First-principles data

orthorhombic Si2Ti in Cmcm, orthorhombic by PBEsol + defect scattering theory (remark: not checked against measurements) => vacancy resistivity per at.% of Si in excess of stoichiometry, dilute limit, for vacant Ti sites 120 micro-ohm cm